Crystal & Space group & Functional & Result \\
\hline
ordered InAs$_{0.875}$P$_{0.125}$ & F$\bar{4}$3m, cubic & r2SCAN+rVV10 & 1D u$_{rms}$(In) at 298 K 0.113 Å; 1D u$_{rms}$(As) at 298 K 0.105 Å; 1D u$_{rms}$(P) at 298 K 0.102 Å \\
eldfellite-type NaV(SO$_{4}$)$_{2}$ & - & r2SCAN+U & 1D u$_{rms}$(Na) at 298 K 0.166 Å; 1D u$_{rms}$(V) at 298 K 0.094 Å; 1D u$_{rms}$(S) at 298 K 0.095 Å; 1D u$_{rms}$(O) at 298 K 0.123 Å \\
Ba$_{5}$Rh$_{2}$O$_{9}$ & P321, trigonal & r²SCAN & 1D u$_{rms}$(Ba) at 298 K 0.095 Å; 1D u$_{rms}$(Rh) at 298 K 0.068 Å; 1D u$_{rms}$(O) at 298 K 0.097 Å \\
Mg(ClO$_{3}$)$_{2}$·2H$_{2}$O & P2$_{1}$/c, monoclinic & r2SCAN+rVV10 & 1D u$_{rms}$(Mg) at 298 K 0.117 Å; 1D u$_{rms}$(H) at 298 K 0.201 Å; 1D u$_{rms}$(Cl) at 298 K 0.119 Å; 1D u$_{rms}$(O) at 298 K 0.146 Å \\
SmSnF$_{7}$ & P2$_{1}$/c, monoclinic & r²SCAN & 1D u$_{rms}$(Sm) at 298 K 0.075 Å; 1D u$_{rms}$(Sn) at 298 K 0.075 Å; 1D u$_{rms}$(F) at 298 K 0.124 Å \\
Ca$_{3}$BiAs & Pmmn, orthorhombic & r2SCAN+rVV10 & 1D u$_{rms}$(Ca) at 298 K 0.126 Å; 1D u$_{rms}$(Bi) at 298 K 0.111 Å; 1D u$_{rms}$(As) at 298 K 0.094 Å \\
ZnCo$_{2}$Te$_{4}$ & Fd$\bar{3}$m, cubic & r²SCAN & 1D u$_{rms}$(Zn) at 298 K 0.099 Å; 1D u$_{rms}$(Co) at 298 K 0.075 Å; 1D u$_{rms}$(Te) at 298 K 0.079 Å \\
Tm$_{2}$O$_{2}$(CN$_{2}$) & P$\bar{3}$m1, trigonal & r²SCAN & 1D u$_{rms}$(Tm) at 298 K 0.067 Å; 1D u$_{rms}$(C) at 298 K 0.082 Å; 1D u$_{rms}$(O) at 298 K 0.076 Å; 1D u$_{rms}$(N) at 298 K 0.096 Å \\
ThSnI$_{6}$ & P$\bar{3}$1c, trigonal & r2SCAN+rVV10 & 1D u$_{rms}$(Th) at 298 K 0.133 Å; 1D u$_{rms}$(Sn) at 298 K 0.162 Å; 1D u$_{rms}$(I) at 298 K 0.178 Å \\
B33 HfPt & Cmcm, orthorhombic & r²SCAN & 1D u$_{rms}$(Hf) at 298 K 0.069 Å; 1D u$_{rms}$(Pt) at 298 K 0.072 Å \\
BaCuCrTe$_{3}$ & P2$_{1}$/m, monoclinic & r2SCAN+rVV10 & 1D u$_{rms}$(Ba) at 298 K 0.112 Å; 1D u$_{rms}$(Cu) at 298 K 0.129 Å; 1D u$_{rms}$(Cr) at 298 K 0.094 Å; 1D u$_{rms}$(Te) at 298 K 0.102 Å \\
RbSrCl3 & Pnma & r2SCAN+rVV10 & 1D u$_{rms}$(Rb) at 298 K 0.199 Å; 1D u$_{rms}$(Sr) at 298 K 0.139 Å; 1D u$_{rms}$(Cl) at 298 K 0.198 Å \\
BiGa$_{3}$(BO$_{3}$)$_{4}$ & R32, rhombohedral & r²SCAN & 1D u$_{rms}$(Bi) at 298 K 0.075 Å; 1D u$_{rms}$(Ga) at 298 K 0.063 Å; 1D u$_{rms}$(B) at 298 K 0.068 Å; 1D u$_{rms}$(O) at 298 K 0.080 Å \\
protoenstatite (magnesium metasilicate) & - & r²SCAN & 1D u$_{rms}$(Mg) at 298 K 0.075 Å; 1D u$_{rms}$(Si) at 298 K 0.062 Å; 1D u$_{rms}$(O) at 298 K 0.081 Å \\
CsNi(CN)$_{2}$Cl & I4/mmm, tetragonal & r²SCAN & 1D u$_{rms}$(Cs) at 298 K 0.182 Å; 1D u$_{rms}$(Ni) at 298 K 0.118 Å; 1D u$_{rms}$(C) at 298 K 0.126 Å; 1D u$_{rms}$(N) at 298 K 0.142 Å; 1D u$_{rms}$(Cl) at 298 K 0.151 Å \\
K$_{4}$HgSb$_{2}$ & R$\bar{3}$m, rhombohedral & r2SCAN+rVV10 & 1D u$_{rms}$(K) at 298 K 0.193 Å; 1D u$_{rms}$(Hg) at 298 K 0.170 Å; 1D u$_{rms}$(Sb) at 298 K 0.166 Å \\